r2SCAN+D3(BJ) gives 6R-tantalum disulfide (-3% biaxial strain in the (0001) plane) a strain perpendicular to the (0001) plane of 1.020 %.
r²SCAN gives Mo2W4Nb [Cm] (-1.5% biaxial strain in the (001) plane) a unit-cell edge length a of 18.04 Å, a b-axis lattice constant of 4.432 Å, a c-axis length of 2.794 Å, a ρ of 15.25 g/cm3, a nearest-neighbor distance averaged over all atoms of 2.704 Å and a smallest first-neighbour distance of tungsten of 2.689 Å.
GGA-PBEsol predicts that ordered Zr0.25Ti0.75O2 [Pm] (-1.2% uniaxial strain along [010]) has an average electron effective mass of 3.71 m_e.
r²SCAN gives PtRu3 [Imm2] (+4.5% shear strain between [100] and [010]) a nearest-neighbor distance averaged over all atoms of 2.615 Å, a smallest first-neighbour distance of ruthenium of 2.604 Å and a distance from Ru to its farthest first-shell neighbor of 2.755 Å.